{"compound": "Cr2MnO8Te", "space_group": "#65", "method": "optB88-vdW", "remark": "not the ground state", "density of states within about 0.4 eV of the Fermi level [states/eV per atom]": 0.335, "spin polarisation near the Fermi level [%]": 52.03, "largest spin moment on one atom [μB]": 2.436}
{"compound": "Mg-Sc-Ag-Zn compound Mg2Sc2Ag3Zn", "space_group": "#115", "system": "Cd_Mg center, 12.5% Cd", "method": "r2SCAN+D3(BJ)", "density of states within about 0.4 eV of the Fermi level [states/eV per atom]": 0.530}
{"compound": "Ag-Cu compound AgCu3", "space_group": "#166", "system": "Li_Ag center, 25% Li", "method": "r2SCAN+SOC", "density of states within about 0.4 eV of the Fermi level [states/eV per atom]": 0.283}
{"compound": "Mn-Pd-Al compound Mn2Pd9Al", "space_group": "#123", "system": "neutral V_Pd center (site 1 of 4), 48-atom cell", "method": "GGA-PBEsol", "density of states within about 0.4 eV of the Fermi level [states/eV per atom]": 0.833, "spin polarisation near the Fermi level [%]": 7.65, "net spin moment of the cell [μB]": 34.08, "largest spin moment on one atom [μB]": 3.885}
{"compound": "cobalt nickel sulfide (CoNi5S8)", "space_group": "#119", "system": "neutral V_S center (next to 4 Ni), 28-atom cell", "method": "r²SCAN", "density of states within about 0.4 eV of the Fermi level [states/eV per atom]": 0.516}
{"compound": "BiGe5La8", "space_group": "#82", "method": "HSE", "density of states within about 0.4 eV of the Fermi level [states/eV per atom]": 0.504}
{"compound": "L10 CoPt", "system": "Au_Co center, 1 in 16", "method": "WC", "density of states within about 0.4 eV of the Fermi level [states/eV per atom]": 1.186, "spin polarisation near the Fermi level [%]": -58.33, "net spin moment of the cell [μB]": 34.86, "largest spin moment on one atom [μB]": 1.973}
{"compound": "Sc-Zr-Pd compound Sc2ZrPd3", "space_group": "#123", "system": "neutral V_Zr center, 24-atom cell", "method": "HSE", "density of states within about 0.4 eV of the Fermi level [states/eV per atom]": 0.598}